Computed values

Formula & Space group & Theory & Density of states within about 0.2 eV of the Fermi energy [states/eV per atom] \\
\hline
Ag5Al4 & P-1 & AM05 & 0.212 \\